Simulation summary

Formula & Space group & System & Method & Mean distance from Mn to its 6 nearest neighbours [Å] \\
\hline
MnCrN$_2$F$_2$ & No. 65 & superlattice, 1/1 stacking & PBEsol & 2.083 \\